{"compound": "ScInGa2O6", "space_group": "R3", "system": "R3 order with 50% unlike pairs", "method": "LDA", "remark": "doubtful: it includes the strain energy of another functional's geometry", "E_rel (reference: R3 ordering, 54% unlike pairs) [meV/atom]": 1.372}